Simulation summary

ordered Pt3Sb0.5As0.5 (space group I4mm), 1 + 1 superlattice by LDA (VWN) => calculated E_gap 0.00 eV